## Sr2CN2F2 (space group P-3m1)
LDA results
cell volume per atom: 15.8 A^3/atom

## Ba2CuWO6 (space group I4/mmm), neutral O vacancy (5-fold site), 30-atom cell
PBE0 results
remark: doubtful
calculated widest gap in the density of states around E_F: 0.302 eV
calculated highest occupied to lowest unoccupied eigenvalue gap: 0.000 eV